InP/In0.5Al0.3125Ga0.1875As0.875P0.125 on InP(001) | HSE06 with spin–orbit coupling | E<sub>c</sub>(In<sub>0.5</sub>Al<sub>0.3125</sub>Ga<sub>0.1875</sub>As<sub>0.875</sub>P<sub>0.125</sub>) - E<sub>c</sub>(InP) 0.056 eV | E<sub>v</sub>(InP) - E<sub>v</sub>(In<sub>0.5</sub>Al<sub>0.3125</sub>Ga<sub>0.1875</sub>As<sub>0.875</sub>P<sub>0.125</sub>) -0.250 eV | theoretical energy gap of InP 1.384 eV | theoretical energy gap of In<sub>0.5</sub>Al<sub>0.3125</sub>Ga<sub>0.1875</sub>As<sub>0.875</sub>P<sub>0.125</sub> 1.190 eV
GaAs/Al<sub>0.375</sub>Ga<sub>0.625</sub>As<sub>0.5</sub>P<sub>0.5</sub> heterojunction on GaAs(001) | HSE06 with spin–orbit coupling | E<sub>c</sub>(Al<sub>0.375</sub>Ga<sub>0.625</sub>As<sub>0.5</sub>P<sub>0.5</sub>) - E<sub>c</sub>(GaAs) 0.179 eV | E<sub>v</sub>(GaAs) - E<sub>v</sub>(Al<sub>0.375</sub>Ga<sub>0.625</sub>As<sub>0.5</sub>P<sub>0.5</sub>) 0.374 eV | theoretical energy gap of GaAs 1.304 eV | theoretical energy gap of Al<sub>0.375</sub>Ga<sub>0.625</sub>As<sub>0.5</sub>P<sub>0.5</sub> 1.857 eV
LaScO3/YScO3 on SrSnO3(001) | a dielectric-dependent hybrid with spin–orbit coupling (remark: this method failed a lab check: barrier for electrons) | E<sub>c</sub>(YScO<sub>3</sub>) - E<sub>c</sub>(LaScO<sub>3</sub>) 0.237 eV
SrZrO3/LaScO3 on KTaO3(001) | a dielectric-dependent hybrid with spin–orbit coupling (remark: this method failed a lab check: barrier for electrons) | E<sub>c</sub>(LaScO<sub>3</sub>) - E<sub>c</sub>(SrZrO<sub>3</sub>) 0.862 eV